Computed values

Tl4SbBi3 [P-43m] | DFT (PBEsol) | energy of formation: 0.22 eV per atom
MoVTe4 [P-6m2] | r2SCAN0 | net moment: 0.17 μB per atom
PtAgCu2 [Fm-3m] | DFT-LDA | density of states within about 0.2 eV of the Fermi level: 0.292 states/eV per atom | mean Fermi velocity: 8.176 10⁵ m/s
CuF3 [C2/m], under biaxial strain of -1.6% in the (001) plane | revM06 | calculated band gap: 5.76 eV